Simulation summary

Compound; Space group; System; Method; Remark; Result
cubic OsAl; Pm-3m; suspended 1.47 nm diameter [100]-oriented nanowire, modeled as a periodic Al19Os19 cell of 38 atoms; PBEsol on rescaled r2SCAN geometries; not checked against measurements; "excess energy with respect to bulk at 0 K 0.673 eV per atom; excess energy normalized by the nominal surface area at 0 K 2.96 J m⁻²"
tetragonal titanium trialuminide; I4/mmm; suspended 0.47 nm diameter [110]-oriented nanowire, D0_22, 6-atom repeat unit (Al4Ti2); r2SCAN; "not checked against measurements; partly reconstructed from the ideal cut; magnetic here, unlike the bulk, perhaps spuriously"; "energy per atom relative to the bulk crystal at 0 K (excess atoms referenced to Ti metal) 1.571 eV per atom; nominal-area surface energy γ (0 K, excess atoms at the chemical potential of bulk Ti metal) 1.89 J m⁻²"
tetragonal zirconium trialuminide; I4/mmm; suspended 0.62 nm diameter [100]-oriented nanowire, D0₂₃-type, 7 atoms per period along the axis, Al5Zr2; PBEsol on rescaled r2SCAN geometries; not checked against measurements; "energy per atom relative to the bulk crystal at 0 K (excess atoms referenced to Zr metal) 1.480 eV per atom; nominal-area surface energy γ (0 K, excess atoms at the chemical potential of bulk Zr metal) 2.14 J m⁻²"